Computed values

We ran r²SCAN+rVV10 on the band of the rock of CH2 bonded to C and N (mixed with the rock of CH3 bonded to C; the lower in wavenumber of 2 such; 3 modes per cell) at the reacting site after the step O-H* + Hf(NEtMe)4 → O-Hf(NEtMe)3* + HNEtMe on amorphous SiO2 with 4.1 OH per nm² (1.5 nm² cell) (remark: such values missed their lab check in r2SCAN+rVV10; one small patch, and a learned potential made the glass; the product may have lower forms) and found that its lower end of the band's harmonic frequency range is 795 1/cm and its maximum harmonic wavenumber among the band's modes is 812 1/cm.

We ran r²SCAN+rVV10 on the band of the rock of CH3 bonded to N (mixed with the rock of CH3 bonded to C; the lower in wavenumber of 2 such; 4 modes per cell) at the reacting site after the step O-H* + Hf(NEtMe)4 → O-Hf(NEtMe)3* + HNEtMe on fully passivated Si(100)-2×1 with one OH on each dimer atom along one side of the row and one H on each along the other (1.2 nm² cell) (remark: the product may have lower forms) and found that its lower end of the band's harmonic frequency range is 1097 1/cm and its maximum harmonic wavenumber among the band's modes is 1135 1/cm.